First-principles data

* Pd7Ag2 (P-31m), (10-10) surface, 8.3 Å film: HSE06 hybrid DFT electron work function 4.55 eV
* B1 Hf4 In2 N1 (P-3m1), (10-10) face, 14.4 Å slab: r2SCAN meta-GGA electron work function 3.80 eV
* CoAl2Si2 (C2/m), (010) surface, 3.7 Å film: r2SCAN meta-GGA electron work function 4.62 eV
* Pt2In3 (P-3m1), (0001) surface, 11.1 Å film: DFT (PBEsol) (remark: doubtful) electron work function 4.20 eV
* In8Al, (100) film, about 10 Å thick, with Pb for the outermost In: GAM electron work function 3.61 eV
* Ir8Ni3 (C2/m), (100) surface, 8.1 Å film: MS0 electron work function 5.30 eV
* Ge4 Mo1 W1 (Cmmm), (010) face, 12.3 Å slab: r2SCAN+SOC electron work function 4.52 eV
* Bi1 Te1 Y2 (R-3m), (11-20) face, 10.9 Å slab: r2SCAN+D3(BJ)-ATM+SOC electron work function 3.17 eV
* BaAuGe, (11-20) film, about 9 Å thick (on the ordered crystal's own axes), with Sr for the outermost Ba: HSE06 hybrid DFT electron work function 3.58 eV
* MoRu3Si2, (110) film, about 8 Å thick (on the ordered crystal's own axes), with Pt for the outermost Ru: HSE06 hybrid DFT electron work function 4.71 eV
* Nb5 Ni1, (010) surface slab, around 13 Å thick, {110} surface in the parent cubic setting: DFT (PBEsol) electron work function 4.66 eV
* Au1 Ba1 Pd2 (R-3m), (11-20) face, 11.6 Å slab: r2SCAN meta-GGA electron work function 3.55 eV
* HfTiTaPd (P4mm), (110) surface, 4.6 Å film: HISS electron work function 3.98 eV
* ScNiAl2 (Cmcm), (001) surface, 16.6 Å film: HSE06 hybrid DFT electron work function 3.98 eV
* Cu1 Sb2 Sn1 (I-42d), (110) face, 4.3 Å slab: r2SCAN+SOC electron work function 4.69 eV
* Co3Ni3Cu (P63/m), (0001) surface, 10.0 Å film: DFT (PBEsol) electron work function 5.18 eV
* S1 Ta2, substitutional vanadium impurity at the tantalum site (13-fold site) in a sheet, dopant: V, 25%: DFT-LDA (remark: doubtful) electron work function 4.49 eV
* Rh1 Ti2 (I4/mmm), (001) face, 19.4 Å slab: r2SCAN-L electron work function 4.11 eV
* B6 V2 W1 (P6/mmm), (10-10) face, 18.1 Å slab: DFT (PBEsol) electron work function 5.36 eV
* W3GeSi5, (110) film, about 9 Å thick, with Sn for the outermost Ge: HSE06 hybrid DFT electron work function 4.30 eV
* Pt1 Rh3 (I4/mmm), (100) face, 9.5 Å slab: r2SCAN meta-GGA electron work function 5.23 eV
* Y2Ni2Se (R-3m), (10-11) surface, 13.4 Å film: HISS electron work function 2.89 eV
* Ta2VMo3 (P4/mmm), (101) surface, 9.0 Å film: r2SCAN+SOC electron work function 3.77 eV
* As5 Sc4 Ti1 (I4/m), (110) face, 11.9 Å slab: r2SCAN meta-GGA electron work function 3.78 eV